MACE-MPA-0+D3(BJ) (machine-learned potential) predicts that scandium tantalate (ScTaO4) (space group Pnc2, no. 30) has an energy relative to the P2/c order of 15.29 meV/atom.